First-principles data

r²SCAN gives Mo$_9$Si (space group C2/m) a heat of formation of -0.07 eV per atom.
r²SCAN gives the (001) surface of Mn9FeZnAl4B10 (space group Amm2) a γ$_{surf}$ of 1.84 J/m^2.
r2SCAN+rVV10 predicts that TaMoSe$_4$ (space group Pmmn) (ISPIN = 1) has a heat of formation of -0.83 eV per atom.
In the lab, V5Si3 (I4/mcm) shows a density of 5.27 g/cm³ (specific gravity). r²SCAN predicts that V$_5$Si$_3$ (space group Pnma) has a D$_{calc}$ of 5.30 g/cm³, an energy above the convex hull of competing phases of 168 meV atom⁻¹, an atomisation energy per atom of 5.12 eV per atom and a DOS at E$_F$ of 0.72 per eV per atom.
HSE gives Rb$_2$SnIrO$_6$ (space group Fm$\bar{3}$m) a net magnetic moment μ of 0.00 μB/atom.
r2SCAN+U predicts that Li$_2$Ni$_2$Mo$_3$O$_{12}$ (space group C2/c) has a calculated smallest valence-to-conduction band separation at the same k-point of 3.44 eV and a calculated energy gap including spin-orbit interaction of 3.41 eV.
r²SCAN gives Cs4CuAu3Ge4S16 (space group Cmmm) a bulk modulus K of 13 GPa.
r2SCAN+U gives FeVO(PO4) (space group C2/c) a cell volume per atom of 11.2 Å³/atom.
r2SCAN+rVV10 predicts that MgCoS$_2$ (space group I$\bar{4}$2d) has a D$_{calc}$ of 3.02 g/cm³, an energy above the convex hull of competing phases of 78 meV atom⁻¹ and an atomisation energy per atom of 4.26 eV per atom.
r²SCAN gives Fe4Co3Ga (space group P4/mbm) a heat of formation of -0.17 eV per atom.
r2SCAN+U gives ZnNiZrO$_5$ (space group Cc) a D$_{calc}$ of 5.92 g/cm³ and an energy above the convex hull of competing phases of 154 meV atom⁻¹.
r²SCAN predicts that Sr3TaO5 (space group R-3) has a D$_{calc}$ of 5.93 g/cm³, an energy above the convex hull of competing phases of 61 meV atom⁻¹ and an atomisation energy per atom of 6.12 eV per atom.
HSE predicts that Be$_{23}$Si$_5$N$_{22}$ (space group Pm) has a calculated E$_g$ of 4.81 eV.
r²SCAN gives Nb$_6$C (space group P$\bar{1}$) a D$_{calc}$ of 8.24 g/cm³, an energy above the convex hull of competing phases of 33 meV atom⁻¹, an atomisation energy per atom of 6.82 eV per atom and a DOS at E$_F$ of 0.91 per eV per atom.
vdW-DF3-opt2 predicts that RhSbS$_3$ (space group R$\bar{3}$) has a D$_{calc}$ of 5.01 g/cm³ and an energy above the convex hull of competing phases of 109 meV atom⁻¹.
r2SCAN+rVV10 gives Bi$_2$SiS$_5$ (space group P$\bar{1}$) a cell volume per atom of 27.1 Å³/atom.